DD-r2SCAN gives tin on the hafnium site in hafnon (hafnium silicate) (spin state with total moment 1 μB for defect charge -1 and 0 μB for defect charge -2) (remark: one charge is never the lowest (negative U)) a mass-weighted atomic displacement between the relaxed -1 and -2 charge states of 2.20 amu^½ Å and a largest atom displacement on changing charge state, -1/-2 of 0.12 Å. PBEsol predicts that the band of the Si-H stretch of SiH3 bonded to O (the 2nd highest in wavenumber of 3 such; one mode per cell) at the reacting site before the step O-H* + O-SiH3* → (O)2SiH2* + H2 (earlier: SiH3(NiPr2) binds at O-H and loses NiPr2 as HNiPr2) on a-InGaZnO₄ surface at a coverage of 6.9 OH/nm² (cell area 1.2 nm²) (remark: not checked against measurements; one small patch, and a learned potential made the glass) has an out-of-plane IR intensity per cell of 20 km/mol. r2SCAN predicts that Cl migration by the interstitial mechanism in TiB2 (P6/mmm) (remark: not checked against measurements; one hop wasn't confirmed by a DFT saddle, so a barrier may be higher) has an energy barrier to diffusion parallel to the (001) plane uncorrected for zero-point vibrations of 1.15 eV and an energy barrier to diffusion parallel to the (001) plane including zero-point vibrational energy of 1.12 eV. LAK ΔSCF on r2SCAN geometries gives a Zn atom (with a share of the trapped electrons; neighbours O at 1.91 and 1.99 Å; nearest metal Zn at 2.43 Å; 1.3 Å from the defect) at an O vacancy (charge 0; the missing O was bonded to 1 In and 3 Zn; nearest metals Zn at 1.3 Å, Zn at 1.5 Å, Zn at 2.1 Å, In at 2.6 Å and In at 3.4 Å) in amorphous In-Zn oxide (In:Zn = 1:5) (remark: not checked against measurements; a learned potential made the glass; includes a lasting rearrangement of the glass) a Zn 2p binding energy relative to the average for zinc in the defect-free film of 0.38 eV. r2SCAN+rVV10 gives monoclinic Hf₀.₅Zr₀.₅O₂, space group P21/c, with La on 12.5% and Mo on 6.25% of cation sites (relaxed lattice parameters and positions (zero stress), one Hf₁₃Zr₁₃La₄Mo₂O₆₄ SQS, no configurational averaging) (remark: the monoclinic phase is strongly distorted) a mean La charge state from Bader partitioning, positive for electron loss of 2.16 e, a mean Hf charge state from Bader partitioning, positive for electron loss of 2.72 e, a mean Zr charge state from Bader partitioning, positive for electron loss of 2.68 e, a mean Mo charge state from Bader partitioning, positive for electron loss of 2.88 e and a mean O charge state from Bader partitioning, positive for electron loss of -1.32 e. r2SCAN on HSE06 geometries predicts that a complex of zirconium on the hafnium site and tungsten on the hafnium site in monoclinic hafnium oxide (charge 0, spin 1, about C1 symmetry, nucleus: Hf with 7 O at 2.04 to 2.25 Å, 3.41 Å from the atom with the most spin) has an integrated spin magnetization in the atom's Voronoi volume of 0.006 electrons. binary-encounter-Bethe (BEB) theory on G0W0 levels//ωB97X-D3(BJ) predicts that gaseous MoCl2Br2 (name: dibromodichloromolybdenum) (remark: not checked against measurements) has an ionization rate constant Kiz for Maxwellian electrons at Te = 2 eV of 5.5e-16 m³/s, an ionization rate constant Kiz for Maxwellian electrons at Te = 3 eV of 4.7e-15 m³/s, an ionization rate constant Kiz for Maxwellian electrons at Te = 5 eV of 3.1e-14 m³/s and an ionization rate constant Kiz for Maxwellian electrons at Te = 10 eV of 1.5e-13 m³/s. HSE06 gives niobium on the aluminum site in CuAu-ordered Ga₀.₅Al₀.₅As (ordered alloy, elemental reference states for all atomic chemical potentials) (remark: a hybrid suits this metal reservoir poorly; not checked against measurements) a defect formation energy E^f for a mid-gap Fermi level of 2.08 eV, a most stable charge state with the Fermi level at midgap of 0.00 e, a defect formation energy at the valence band maximum (q = +2) of 1.56 eV, a defect formation energy at the valence band maximum (q = +1) of 1.56 eV and a defect formation energy at the valence band maximum (q = 0) of 2.08 eV. rev-vdW-DF2 predicts that Zr(CH3O)(MeCp)2 adsorbed on Si-terminated ZrSi2(021) (axes c < a < b) has an adsorbate net charge from Bader charge analysis of 0.07 e, a ΔΦ_ads at an area of 1.53 nm² per adsorbate of -1.33 eV and an upper end of the adsorbate's harmonic vibrational spectrum of 3151 cm-1. r2SCAN predicts that diffusion of the interstitial N along the coincidence interface of RuAl(110) with Si-terminated 3C-SiC(111) (13:20 lattice match, 16.1° rotation, strains of 0.8% and -1.3% in SiC) (remark: this method missed its lab check; an idealized interface) has an E_seg relative to the same defect in bulk RuAl (negative = bound) of -1.38 eV. LC-ωPBE-D3(BJ)/SMD//B3LYP-D4 gives HF₂⁻-induced splitting of TaO(OH)₂-OTaO(OH)₂ (Ta₂O₅ model cluster) at its Ta–O bond under aqueous conditions (6 added explicit waters, c(etchant) = 1 mol/L, via initial addition of the new group to the metal) (remark: this method missed its lab check; includes the metal's uptake of water; the metal may hold too few waters; forms with a further bridge, which can be much lower, were left out) a relative Gibbs energy of IM3 (bond unbroken, new non-aqua ligand on the metal center, separated reactants = 0, 25 °C) of -134.5 kJ mol⁻¹ and a product-complex free energy at 25 °C, referenced to the free reactants of -142.2 kJ mol⁻¹. HSE06 + transition-state theory with a kT/h prefactor predicts that Si dangling bond back-bonded to two Si and one O near the Al₂O₃/Si(001) interface (0.6 Å into the Si from interface 2, the lower (001) face of Si against Al2O3, total charge 0, reaction: Si-H + H2O → Si-OH + H2) (remark: one path at one site in one model; not checked against measurements) has a common logarithm of the forward rate coefficient in s⁻¹, with zero-point correction, at 125 °C of -3.9, a common logarithm of the forward rate coefficient in s⁻¹, with zero-point correction, at 400 °C of 3.2, a base-10 logarithm of the reverse rate constant (s⁻¹) including zero-point energy at 125 °C of -8.5 and a base-10 logarithm of the reverse rate constant (s⁻¹) including zero-point energy at 400 °C of 0.4. optB86b-vdW predicts that a GaSe-like AlTe monolayer supported on a polar α-In₂Se₃-like In₂S₃ monolayer (GaSe-structured AlTe on the sixfold side of the polar layer, 1×1 on 1×1 cells, polar layer strained to fit, its dipole pointing away from AlTe) (remark: not checked against measurements; rough, as the gap is nearly or fully closed) has a valence band edge of GaSe-type AlTe relative to the vacuum below the polar layer of -4.811 eV and a conduction band edge of GaSe-type AlTe relative to the vacuum below the polar layer of -3.014 eV. r2SCAN gives an Rh-atom interstitial in amorphous SiCN:H film material with hydrogen concentration of 21 at.% (charge state -1, ground-state site in each structural model, averaged over models) (remark: this method missed its lab check; the glass is a bond-switching model; the guest binds to a flaw of the glass in some cells) a nearest-neighbour distance from Rh of 1.84 Å. DD-RSH-CAM predicts that oxygen on the arsenic site in ordered Ga₀.₈₇₅Al₀.₁₂₅As (No. 216) (site 16e of an ordered alloy, neighbours 1×Al and 3×Ga, ⟨d⟩ = 2.45 Å) has a d_min(O–Al), q = +1 of 1.83 Å, a Δr(O) from the lattice site, q = +1 of 0.51 Å, a d_min(O–Al), q = -1 of 1.76 Å and a Δr(O) from the lattice site, q = -1 of 0.84 Å. r2SCAN gives a complex of boron on the silicon site and aluminum on the silicon site in 3C-silicon carbide (No. 216) (lowest formation energy configuration for each q) (remark: not checked against measurements) a trace of the relaxation volume tensor for q = -1, EF at the VBM of -2.6 Å3, a charge-state -1 relaxation volume, Fermi level pinned to the conduction band edge of -2.1 Å3, a lowest (most negative or least positive) strain derivative of the formation energy among defect orientations, (001) biaxial tension, charge state -1, Fermi level at the valence band maximum of 47 meV/%, a max. slope of formation energy vs. (001) biaxial tensile strain across orientational variants of the defect, q = -1, EF = VBM of 55 meV/%, a dE_f/dε for uniaxial stress ∥ [110] (ε > 0 in tension, q = -1, EF = E_VBM, min. over orientations) of 10 meV/% and a strain coefficient of the formation energy (tension positive) for uniaxial loading along [110] with free lateral relaxation, most positive over orientations, charge -1, Fermi level at EV of 49 meV/%. r2SCAN+rVV10 gives the reaction N-H* + Ti(OiPr)4 → N-Ti(OiPr)3* + iPrOH (first ligand exchange) on AlN (101̄0) facet with one Al–NH₂ bond per top Al and one N–H bond per top N (0.93 nm² supercell) (remark: crowded by its periodic images; charges from the smooth valence density) a transition-state Bader charge of the reacting hydrogen atom of 0.56 e, a transition-state Bader charge of the reacting titanium atom of 2.25 e and a transition-state Bader charge of the reacting oxygen atom of -1.24 e. r2SCAN+rVV10 predicts that O vacancy near the amorphous ZrO₂/amorphous Al₂O₃ interface (0.6 Å into the amorphous ZrO2 from interface 1, total charge 0, reaction: the O vacancy + H2 → 2 H on its cations) (remark: one path at one site in one model; the H2 is bound to the site; an end point may not be fully relaxed; the start is hardly a minimum; not checked against measurements) has an energy of the initial state with respect to the neutral site plus free H₂ of 0.36 eV. PBE0-D3(BJ)//ωB97X-D3(BJ) predicts that the gas-phase protolysis Ni(CH2CHCH2)Cp + CH3CH(CH3)OH → Ni(CH3CH(CH3)O)Cp + CH3CHCH2 (remark: the same calculation in ωB97M-V missed its lab check on activation energies; spin-contaminated) has an enthalpy of activation at 298 K (singlet pathway, from separated reactants) of 59.1 kJ mol⁻¹. RPBE gives Ru adatom on Ru(0001) at a B step with a triangular microfacet and Ni at every third edge site (remark: functionals disagree on its spin; the added element's arrangement is assumed) a ΔE(terrace → step foot) of -0.410 eV. r2SCAN ΔSCF on r2SCAN+rVV10 geometries predicts that an O atom (in Cl2MoO2; bonded to Mo, and to Ge of the surface) of reacted MoO2Cl2 (inserted into a surface Ge-Ge bond) on Ge(100)-(2×1):H with H–Ge–Ge–H dimers (adsorbed at a surface density of 0.78 × 10¹⁴ per cm²) (remark: its lab check passed, but had no case like this; other products may be lower; less sure, as electrons probably drifted into a level that the hole pulls down) has an O 1s core-level binding energy (CLBE, from the surface's pre-adsorption vacuum level, aligned to one measured peak) of 535.73 eV. r2SCAN on HSE06 geometries predicts that a complex of an oxygen vacancy and nitrogen on the oxygen site in A-type lanthanum oxide (charge 0, spin 1/2, on the O site with 6 La at a mean 2.73 Å and the O site with 4 La at a mean 2.39 Å, about Cs symmetry, nucleus: La with 6 O at 2.30 to 2.74 Å, 5.66 Å from the atom with the most spin) (remark: the isotropic part lacks core polarization) has an isotropic part of the ¹³⁹La hyperfine tensor of 121 MHz and an anisotropic ¹³⁹La hyperfine coupling constant b (A∥ = a + 2b) of 19.4 MHz. HSE06 on r2SCAN+rVV10 geometries predicts that polar o-HfO₂ with 6.25% of the cations replaced by Nd and 1.56% of the O sites left vacant as compensation (on a (111) polar-phase template at -2% epitaxial strain, in its own energetically favored orientation, one Hf₃₀Nd₂O₆₃ quasirandom configuration) (remark: not checked against measurements; 4f levels left out) has a computed energy gap (counting any defect levels) of 5.28 eV. rev-vdW-DF2 predicts that the reaction Mo(CH2CHCH2)Cp(CO)2* + O* → Mo(cyclo[CCHCHCHCH])(CH2CHCH2)(CO)2* + OH* on Mo(321) precovered with 10.8 O per nm² (1.67 nm² cell) has a length of the breaking C-H bond in the transition state of 1.48 Å, a H–O distance in the transition state, forming bond of 1.21 Å, an abs(ν_imag) at the TS, rigid slab of 1291 cm-1, a Bader charge on the adsorbate in the transition state (net) of -0.91 e and a change in forward activation energy on including zero-point energy of -0.17 eV.